Simulation summary

When (010)-oriented NiSi (Pnma axes, b shortest) with 7.1 nitrogen atoms per square nanometer adsorbed on its previously bare surface (1.13 nm² cell) is calculated with r2SCAN+rVV10 (remark: a rebuilt layer, which a real surface needn't reach; from a provisional projection; the starting surface has a lower form), the mean ICOHP of the intact back bonds to Ni, Si before the modification (surface Si bonded to 2 N of the added atoms) is -2.40 eV and the mean ICOHP of the intact back bonds to Ni, Si after the modification (surface Si bonded to 2 N of the added atoms) is -1.84 eV.
We ran rev-vdW-DF2 on HI adsorbed on ethylbenzene-precovered Ru(0001) (1.3 PhEt/nm²) (1.59 nm² cell, PhEt: ethylbenzene) and found that its net Bader charge on the adsorbate is -0.05 e, its work function change on adsorption is -0.09 eV and its highest harmonic wavenumber of the adsorbate is 1251 cm-1.
We ran PBEsol ΔSCF on r2SCAN geometries on Sc_Al in rhombohedral perovskite lanthanum aluminum oxide (charge 0, atom: Al with 6 O at 1.84 to 1.92 Å, 3.8 Å from the defect) (remark: such values missed their lab check, which had only other elements) and found that its core-level Al 2p binding-energy shift (relative to the perfect crystal) is -0.14 eV.
When (V_S + F) near the interface of monolayer WS₂ with an overlying amorphous HfO₂ film (1.5 Å into the monolayer WS2 from interface 1) is calculated with HSE06+D3(BJ) (remark: one site in one model; includes a wider rearrangement of the stack; its depth differs with its charge; not checked against measurements), the binding energy (positive if bound) relative to a free F atom (charge -2 before and after) is 4.14 eV and the binding energy (positive if bound) relative to a free F atom (Fermi level at the CBM of monolayer WS2) is 4.05 eV.
We ran r2SCAN+rVV10 on the band of the O-H stretch of OH bonded to two Al (one mode per cell) at the reacting site after the step O-H* + O-Hf(OH)3* → (O)2Hf(OH)2* + H2O (earlier: HfCl4 binds at O-H and loses Cl as HCl, then H2O replaces the grafted group's Cl with OH, releasing HCl (three times)) on hydroxyl-covered (0001) face of alpha-Al₂O₃ with 15.3 bridged OH groups/nm² (1.4 nm² cell) (remark: not checked against measurements; the product may have lower forms) and found that its infrared intensity (per cell, field normal to the surface) is 8.4 km/mol.
When the gas-phase oxidative addition Rh(EtCp)(CO) + GeH4 → RhH(EtCp)(GeH3)(CO) is calculated with r2SCAN-D4//ωB97X-D3(BJ) (remark: the same calculation in ωB97M-V missed its lab check on transition metals' reaction enthalpies), the reaction enthalpy at 298 K is -219.1 kJ/mol.
When a Zn atom (bonded to 4 O; 2.60 Å from the defect) at interstitial H (charge +1; as a hydroxyl; nearest metals Zn at 2.3 Å, Zn at 2.4 Å, Zn at 2.5 Å, Zn at 2.6 Å and Zn at 3.1 Å) in amorphous In-Zn-O with In:Zn = 1:5 is calculated with DFT (r2SCAN) (remark: such values missed their lab check; a learned potential made the glass; the sign means little, as η is near 1), the quadrupole coupling C_Q of ⁶⁷Zn is 12.7 MHz and the field-gradient asymmetry η is 0.93.
We ran r2SCAN molecular dynamics on one impact of a neutral 25 eV F atom on single MoS₂ sheet (incident along the normal, aimed at a point 0.1 Å from the highest Mo atom, on a line that passes 1.77 Å from S at the top and 1.80 Å from S at the top, slab at 0 K, depths below the host's highest atom, negative above it) (remark: one trajectory, not a mean) and found that its kinetic energy of the projectile (at 0.6 fs) is 25.47 eV, its kinetic energy of the projectile (at 4.5 fs) is 25.56 eV, its kinetic energy of the projectile (at 8.4 fs) is 25.29 eV, its kinetic energy of the projectile (at 12.4 fs) is 23.30 eV, its kinetic energy of the projectile (at 16.6 fs) is 19.04 eV and its kinetic energy of the projectile (at 22.2 fs) is 1.25 eV.
We ran PBEsol on rescaled r2SCAN geometries on interstitial O paired with Cu substituting for Ru in ruthenium monoaluminide (RuAl) (Pm-3m) (CsCl type structure, 108-site supercell, 2.31 Å apart, sharing no host neighbours, O beside 2 Al and 1 Ru) (remark: not checked against measurements; the interaction reaches far, so further shells and periodic images may matter) and found that its binding energy (positive if they attract) is 0.075 eV.
We ran DD-PBE0 on r2SCAN geometries on an excess Mn atom in non-crystalline HfO₂ (charge +4, Fermi level at mid-gap, mean over cells' lowest sites) (remark: not checked against measurements; a learned potential made the glass; the glass settled further in some cells) and found that its solution energy (against a free Mn atom) is -1.19 eV.
When the gas-phase ion-pair formation e⁻ + NiH(iPr-amd) → NiH⁻ + iPr-amd⁺ (rearranged) + e⁻ (iPr-amd: N,N'-diisopropylacetamidinato) is calculated with PBE0-D3(BJ)//ωB97X-D3(BJ) (remark: not checked against measurements; a ground state's spin is unsure), the thermochemical threshold energy at 0 K is 8.13 eV.
When vacancy-mediated lanthanum diffusion in Ir-Al compound IrAl (Pm-3m) (on Al's site, paired with a vacancy of Al) is calculated with DFT (r2SCAN) (remark: this method missed its lab check; the ideal crystal is unstable in this method; an upper bound), the activation energy of diffusion at a fixed vacancy concentration is 1.93 eV.
We ran PBEsol ΔSCF on r2SCAN geometries on Ca on Zr's site next to Hf on Zr's site in monoclinic ZrO2 (P21/c) (charge -2, atom: O with 2 Zr at 2.11 to 2.19 Å, 1 Hf at 2.14 Å and 1 Ca at 2.29 Å, 2.1 Å from the defect) (remark: such values missed their lab check) and found that its core-level O 1s binding-energy shift (relative to the same site in the perfect crystal) is -0.60 eV and its core-level O 1s binding-energy shift (relative to the mean over O's sites in the perfect crystal) is -0.38 eV.
We ran RPBE//r2SCAN+rVV10 on the etch step Cl2(g) → Cl (on 1 Hf and 1 O) + Cl (on 2 Hf), with the surface's Hf-O formed, and Hf-O parted (Cl2 breaking its Cl-Cl bond) on HfO₂(001) (monoclinic phase, bare surface) (1.06 nm² cell) (remark: not checked against measurements; a barrierless path may exist; a higher saddle may lie on the way; the saddle covers only a later part of the step; the saddle covers only part of the step; the saddle may be that of another motion; the surface is metastable, as it has a lower form) and found that its reverse barrier is 0.20 eV.
When the reaction O-H* + InMe3 → O-InMe2* + CH4 (first ligand exchange) on Si0.5Ge0.5(100), with OH on each dimer's Si and H on its Ge, on alternate sides of the row (1.22 nm² cell) is calculated with r2SCAN+rVV10 (remark: one random arrangement of the alloy), the zero-point correction to the activation barrier (from the adsorbed state) is -0.11 eV, the zero-point correction to the transition-state energy (relative to the separated reactants) is -0.03 eV, the zero-point correction to the adsorption energy before reaction is 0.08 eV and the zero-point correction to the reaction energy (from the separated reactants to the separated products) is 0.05 eV.
We ran r2SCAN+rVV10 on Ru_3 on Si(111) terminated with 1 ML CH₃, counted as one CH₃ per top Si atom (remark: this method missed its lab check; reactions weren't searched for, so a lower one may exist) and found that its energy of a form that breaks surface bonds, relative to the lowest intact form is 0.41 eV.
We ran rev-vdW-DF2 on the reaction MoH2Cp2* + O* → MoH2(Cp)* + cyclo[CH(O)CHCHCHCH]* on Mo(110) (remark: this method missed its lab check; an adsorbate's ring lies on the surface, and has nearly left its metal) and found that its activation barrier from the separately adsorbed reactants is 2.57 eV.
We ran r2SCAN+rVV10 on wurtzite GaN co-doped with Mg (37.5% of cation sites) and W (12.5% of cation sites) (stress-free, one quasi-random Ga24Mg18W6N48 cell, uniform polarization reversal through the layered hexagonal structure) (remark: an electronic state is unsure) and found that its volume per cation site (at the transition state) is 23.14 Å³, its c/a ratio (at the transition state) is 1.312 and its calculated band gap (at the transition state) is 0.15 eV.
We ran binary-encounter-Bethe (BEB) theory on G0W0 levels//ωB97X-D3(BJ) on gaseous ScCl2(NHMe) (name: dichloro(methylamido)scandium) (remark: not checked against measurements) and found that its peak total electron-impact ionization cross section is 16.2 Å² and its electron energy at the peak of the ionization cross section is 71 eV.
When gaseous PEt (name: ethylphosphorus) is calculated with binary-encounter-Bethe (BEB) theory on G0W0 levels//ωB97X-D3(BJ) (remark: not checked against measurements), the electron-impact ionization rate coefficient (Maxwellian electrons, kT = 2 eV) is 4e-16 m³/s, the electron-impact ionization rate coefficient (Maxwellian electrons, kT = 3 eV) is 2.8e-15 m³/s, the electron-impact ionization rate coefficient (Maxwellian electrons, kT = 5 eV) is 1.6e-14 m³/s and the electron-impact ionization rate coefficient (Maxwellian electrons, kT = 10 eV) is 7.8e-14 m³/s.
When the band of the Si-O stretch of OH bonded to Si (mixed with the bend of OH bonded to Si; motion of the slab's own bonds; the lower in wavenumber of 2 such; one mode per cell) at the reacting site before the step O-MoCl4* + H2O → O-MoCl3(OH)* + HCl (earlier: MoCl5 binds at O-H and loses Cl as HCl) on hydroxylated α-cristobalite SiO₂(101) (single silanols, 4.9 OH/nm²) (1.6 nm² cell) is calculated with DFT-PBEsol, the mean length of the stretching bonds is 1.639 Å.
When the reaction CH3CH2C* → CH3CHC* + H* on Si/Ti-terminated C54-TiSi2(131) (axes a < b < c) is calculated with harmonic transition-state theory on optB88-vdW//rev-vdW-DF2 (remark: the same calculation in rev-vdW-DF2 missed its lab check on barriers), the log10 of the forward rate constant in s⁻¹ (200 °C) is 7.3, the log10 of the forward rate constant in s⁻¹ (300 °C) is 8.4, the log10 of the forward rate constant in s⁻¹ (400 °C) is 9.2 and the log10 of the backward rate constant in s⁻¹ (300 °C, per site at unit coverages) is 9.0.
We ran r2SCAN + Landauer transport on Zn at the Σ5 (310)[001] symmetric tilt grain boundary in bcc W (substituting for W, 6.3 solute atoms per nm²) (remark: this method missed its lab check on pure metals' clean boundaries; the solute changed the boundary's structure; may not be converged) and found that its specific resistance added to the clean boundary's is 0.73 fΩ m², its specific resistance is 1.86 fΩ m², its mean electron reflection probability is 61.8 % and its Landauer conductance per area is 0.3322 ×10¹⁵ S/m².
We ran ωB97M-V/SMD//B3LYP-D4 on Si nitride Si-N bond cleavage by HF₂⁻ (Si(OH)₃-NH₂ cluster, aqueous phase) (no further explicit waters, etchant at 1 mol/L, associative path) (remark: this method missed its lab check; with so few waters the separated reactants lie too high, so the etchant seems too reactive) and found that its electronic energy of the reactant complex relative to the separated reactants is -45.8 kJ/mol, its electronic energy of the first transition state relative to the separated reactants (Si-F forms) is -10.0 kJ/mol, its electronic energy of the first intermediate relative to the separated reactants (adduct) is -38.4 kJ/mol, its electronic energy of the second transition state relative to the separated reactants (H transfer) is -7.3 kJ/mol, its electronic energy of the second intermediate relative to the separated reactants (adduct) is -79.8 kJ/mol and its electronic energy of the third transition state relative to the separated reactants (Si-N breaks) is -56.8 kJ/mol.
When an extra Ti atom in amorphous Si3N4 (Fermi level at mid-gap) is calculated with HSE06 on r2SCAN geometries (remark: not checked against measurements; a learned potential made the glass; no lower charge was tried; the guest binds to a flaw of the glass in some cells), the most stable charge state is 1 e.
When an O atom (neighbours Ga at 1.88 Å (which has 4 O), Ga at 1.89 Å (4 O), In at 2.23 Å (6 O)) in amorphous In-Ga-O with In:Ga = 3:1 (defect-free, quenched sample 5, 1 eV broadening, energy scale calibrated to ZnO's measured peak) is calculated with r2SCAN with half a core hole (remark: not checked against measurements; a learned potential made the glass), the peak cross-section of the O K-edge absorption (1st of 2 peaks) is 1.24 Mb and the peak cross-section of the O K-edge absorption (2nd of 2 peaks) is 0.80 Mb.
When a gain peak (mostly the antisymmetric deformation of CH3 bonded to N) in the infrared difference spectrum (after less before, reacting groups only, field normal to the surface, 20 cm-1 line width) of the step SiMe3(NMe2) → SiMe3* + NMe2* on bare copper (100) substrate (1.0 nm² cell) is calculated with r2SCAN+rVV10 (remark: not checked against measurements; the product may have lower forms), the infrared intensity gained (per cell, as that of one line of the same height) is 2.6 km/mol.
When the reaction CBr4(g) → CBr3* + Br* (dissociative adsorption; CBr3 goes to the As atom and Br to the In atom) at a threefold atom at the trench's edge and the dimer atom that it bears (bare In and bare As) on clean InAs(001)-(2×4)β2 (2.96 nm² cell) is calculated with r2SCAN+rVV10 (remark: not checked against measurements), the adsorption energy before reaction (negative if bound) is -0.83 eV and the reaction energy (from the separated reactants to the product) is -2.54 eV.
We ran LAK with a full core hole on r2SCAN geometries on an O atom (neighbours Ga at 1.91 Å (which has 4 O), Ga at 1.98 Å (4 O), Zn at 2.03 Å (4 O), In at 2.29 Å (5 O); 3.05 Å from the defect) at an O vacancy (charge +2; the missing O was bonded to 2 In and 2 Zn; nearest metals Zn at 2.2 Å, Zn at 2.2 Å, Ga at 2.7 Å, In at 2.8 Å and In at 2.9 Å) in amorphous In-Ga-Zn-O (In:Ga:Zn = 1:1:4) (1 eV broadening, energy scale calibrated to ZnO's measured peak) (remark: such values missed their lab check; a learned potential made the glass) and found that its onset of the O K-edge absorption (where the cross-section reaches 0.25 Mb) is 532.41 eV, its centroid of the O K-edge absorption (over 528 to 548 eV) is 538.61 eV, its peak energy of the O K-edge absorption (1st of 2 peaks) is 534.7 eV and its peak energy of the O K-edge absorption (2nd of 2 peaks) is 539.2 eV.
We ran PBEsol on HSE06+D3(BJ) geometries on an O vacancy (charge +2; 5.1 Å into the amorphous HfO2 from the interface; nearest its centre are O at 1.9 Å, O at 2.0 Å and Hf at 2.2 Å) in a stack of 1L MoS₂ covered by amorphous HfO₂ (remark: atoms' shifts narrowly missed their lab check; one small model of the interface; includes a wider rearrangement of the stack) and found that its initial-state O 1s binding-energy shift caused by the defect (one atom 3.5 Å from the defect's centre) is 0.39 eV, its initial-state O 1s binding-energy shift caused by the defect (one atom 3.6 Å from the defect's centre) is 0.50 eV, its initial-state Hf 4f binding-energy shift caused by the defect (one atom 3.7 Å from the defect's centre) is 0.32 eV, its initial-state Hf 4f binding-energy shift caused by the defect (one atom 3.8 Å from the defect's centre) is 0.07 eV and its initial-state O 1s binding-energy shift caused by the defect (one atom 3.8 Å from the defect's centre) is 0.69 eV.
When Si in place of Hf paired with a vacancy of O at the 180° domain wall on (100) in polar orthorhombic (Pca21) HfO2 (with the tetragonal pattern reversed and the polar layers in register, charge 0, defect at (0, 0, 0) and (0.25, -0.25, 0.25) of the non-polar parent's cell, 3-fold O site, one defect per 51 Å² of wall, wall moving with oxygen crossing the cation plane) is calculated with LDA on r2SCAN+rVV10 geometries (remark: not checked against measurements; the defect partly reverses its neighbours; a well on the path isn't counted), the highest overall climb for the wall to pass the defect (easier direction) is 0.851 eV and the highest overall climb for the wall to pass the defect (harder direction) is 1.265 eV.
We ran ωB97X-D3(BJ) on the gas-phase complex formed between ReF₆ and HN(CH₃)₂ before protolysis releases HF and leaves Re(N(CH₃)₂)F₅ (doublet) and found that its H-F distance (bond that the reaction forms) is 1.97 Å and its H-F Mayer bond order (bond that the reaction forms) is 0.00.